Simulation summary

According to r2SCAN+rVV10, the (001) face of intermetallic Ba2Sn in Pnma has a VBM depth below vacuum of 2.33 eV.

At the r2SCANh, of the electrons alone, at long wavelengths level, CsSrSiO4H in P21 shows a n_max − n_min of 0.045 and a refractive index (RI) of 1.567.

At the r²SCAN level, the (110) surface of Sc4Te3 in I-43d shows a surface formation energy of 0.92 J/m^2.

According to r²SCAN, R-Nb2O5 in C2/m has an average screening-induced shift of the oxygen 1s level of 1.26 eV.

According to Boltzmann equation in r2SCAN+U, the magnesium vanadium oxide MgV5O12 in P1 (remark: without scattering by spins) has a r2SCAN+U Boltzmann-transport phonon thermal conductivity anisotropy factor (highest/lowest direction) at T = 300 K of 1.55, a lattice thermal conductivity along the least conductive direction at 300 K (BTE, r2SCAN+U) of 1.87 W/(m K), a directionally averaged κL at 300 K (BTE, r2SCAN+U) of 2.28 W/(m K) and an average lattice thermal conductivity at 300 K for a grain size of 50 nm (r2SCAN+U) of 1.8 W/(m K).

At the Boltzmann equation in r2SCAN level, the radium niobium oxide RaNb8O14 in Pbam shows a relative coherence contribution to the lattice thermal conductivity at 300 K (BTE, r2SCAN) of 7.29 %, an anisotropy factor κ_lat(max)/κ_lat(min) at T = 300 K from the BTE with the r2SCAN meta-GGA of 1.40, a 300 K lattice thermal conductivity (LTC) in the lowest-κ direction from r2SCAN Boltzmann transport calculations of 5.23 W/(m K), a mean fractional phonon linewidth at T = 300 K from r²SCAN Boltzmann transport calculations of 1.29 % and an average κL at 300 K (BTE, r2SCAN) of 6.10 W/(m K).

At the r²SCAN level, the indium titanium oxide In2Ti2O7 in C2/m shows a r2SCAN-BTE phonon thermal conductivity at 300 K, maximised over all directions of 6.52 W/(m K).

At the DD-RSH-CAM with spin-orbit coupling level, ordered In0.75Al0.25N in Pmn21 shows an offset of the lowest direct gap above the band gap calculated with DD-RSH-CAM of 0.00 eV.

According to r²SCAN, the (001) face of nickel iridium phosphide NiIrP in Pnma (spin polarization neglected) (remark: perhaps lowered by a distortion) has a surface formation energy of 1.60 J/m^2.

At the r2SCAN+rVV10 level, Ga4CdAs4S in I-4 (temperature: 300) shows a r2SCAN-BTE phonon thermal conductivity at 300 K, maximised over all directions of 7.10 W/(m K), a directionally averaged lattice thermal conductivity κl at 300 K for a monoisotopic composition (Peierls–Boltzmann equation, r2SCAN) of 7.05 W/(m K), a τ_4ph⁻¹/τ_tot⁻¹ for heat-carrying modes (r2SCAN-BTE, T = 300 K) of 8.5 %, a phonon mean free path at 50% cumulative lattice thermal conductivity at 300 K (BTE, r2SCAN) of 164.8 nm, a κ_lat along the a axis at 300 K from the phonon Boltzmann equation in r2SCAN of 7.10 W/(m K) and a component of the lattice thermal conductivity tensor along b at 300 K (DFT-r2SCAN, BTE) of 7.10 W/(m K).

According to AMSET without the carriers' screening of phonons (r2SCAN's bands fitted to HSE06's, with spin-orbit coupling), ordered CdSe0.75S0.25 in Pmn21 has an electron mobility at 600 K (AMSET) of 130 cm²/Vs, a maximum n-type power factor at 600 K (AMSET) of 3.6 μW/(cm K²), a Seebeck coefficient calculated with AMSET at 600 K and an electron concentration of 10¹⁹ cm⁻³ of -150 uV/K, a peak n-type ZT at 600 K with an assumed lattice thermal conductivity of 0.18, an AMSET electron mobility along the second-best axis at 600 K of 126 cm²/Vs and an inverse electron lifetime due to polar phonons in the impurity-free crystal at 600 K of 89.0 per ps.

According to r2SCAN+rVV10, the iron silicide Fe2Si in P-3m1 has a site magnetic moment (max.) of 2.82 μ_B, a μ_0M_s of 0.00 T, an absolute value of the spin polarization at EF of 0.00 % and an energy advantage of parallel spin alignment over the best alternative arrangement of -28 meV per magnetic atom.

At the r²SCAN level, the (102) surface of Mg4TeSe2S in I-42m shows a surface formation energy of 0.51 J/m^2.

At the Meep, on r2SCAN level, intermetallic LaPr3PdCu3 in Pmm2 shows an ER of the wire-grid polarizer (WGP) at 365 nm of 24.7 dB and a WGP transmittance at 365 nm of 65 %.

At the r²SCAN level, Mn2Cu3Ba4O4S4 in Ibam (remark: the magnetic order is undecided) shows a net spin moment of 0.00 μB/atom.

At the r²SCAN level, intermetallic Sc3Pd2In3 in P-62m shows a heat of formation of -0.76 eV per atom.

At the r2SCAN+rVV10 level, In3AsS6 in P-1 shows a ρ of 4.47 g/cm³, an E_hull (compound itself excluded from the hull) of 36 meV per atom and an atomization energy per atom of 3.53 eV per atom.

According to HSE, post-perovskite PtCaO3 has a theoretical minimum vertical gap between the valence and conduction bands of 3.22 eV and a theoretical electronic band gap Eg with SOC included of 3.15 eV.

At the r2SCAN+U level, BeGeN2 in Pna21 shows a bulk elastic modulus of 208 GPa.

At the phonons alone in r2SCAN, at 300 K level, YZrNi2P2 in P63/mmc shows an electron MFP at 300 K (r²SCAN, incl. SOC correction if any) of 8.7 nm and a resistivity due to electron-phonon scattering at 300 K of 33.36 uOhm cm.

At the GGA-PBEsol level, Ta5W11 in Pm (wavelength: 633, thickness: 10) shows a mean absorption cross section per unit volume of a small sphere in water at wavelengths from 400 to 700 nm of 11.2 μm² per μm³, a mean absorption cross section per unit volume of a small sphere in water at wavelengths from 700 to 1350 nm of 4.1 μm² per μm³ and a ⟨ε2^inter⟩ (λ = 800–2500 nm) of 35.4.

At the r2SCAN+rVV10 level, intermetallic Na12LiTl6 in R-3 shows a heat of formation of -0.11 eV per atom.

At the optB86b-vdW level, NOBr in Pnma shows a net spin moment of 0.00 μB/atom.

According to HSE06 with spin-orbit coupling, the bismuth telluride BiTe2 in C2/m has an Eg (HSE06+SOC) of 0.00 eV and a signed inversion gap at the HSE06 level (positive if normal, negative if inverted) of -0.12 eV.